Calculations on AgCoCrS₃ in R3m with r2SCAN yield an average volume per atom of 19.1 Å^3/atom. Calculations on Si(CN₂)₂ in Pn3̄m with HSE06 yield a computed E_g^dir of 5.57 eV. With r²SCAN+rVV10, we obtain for KNaFe2Se4 in I-4 an average volume per atom of 26.8 Å^3/atom. Calculations on ScCuGe in P6₃mc with PBE yield a formation energy of -0.66 eV atom⁻¹.